hydroxylated monoclinic ZrO2(001), with 7.5 bridging OH per nm², surface Zr atom (bonded to 6 O, and to N of the adsorbate; 1.0 Å below the adsorbate-free surface's top heavy atom) beside the adsorbed product of the step O-H* + O-Hf(C5H5)(NMe2)2* → (O)2Hf(C5H5)(NMe2)* + HNMe2 (earlier: HfCp(NMe2)3 binds at O-H and loses NMe2 as HNMe2), coverage 0.93 per nm²
functional: HSE06 ΔSCF on r2SCAN+rVV10 geometries
remark: its lab check passed, but had no case like this; the product may have lower forms; less sure for a transition metal in a compound
zirconium 3d5/2 core-electron binding energy shift (ΔCEBE) from the same level in the substrate: -0.09 eV